Computed values

compound & symmetry & system & method & remark & result \\
\hline
ZnGa7 & Fm-3m & - & r2SCAN & - & lowest Γ-point phonon frequency excluding acoustic modes (imaginary reported as negative) 24.87 cm⁻¹ \\
ScAuO3 & Cmmm & - & PBEsol & doubtful & average high-frequency dielectric constant 7.045; directionally averaged long-wavelength refractive index 2.654 \\
Al3NO3 & R-3m & - & r2SCAN+rVV10 & - & computed Eg (direct) 4.975 eV \\
L12 VRh3 & - & +1.2% strain applied along the [001] axis & r2SCAN & - & density of states within about 0.2 eV of the Fermi energy 0.560 states/eV per atom; ⟨vF⟩ 5.070 10⁵ m/s; elastic strain energy 1.903 meV atom⁻¹; uniaxial stress σ (positive in tension) 3.833 GPa \\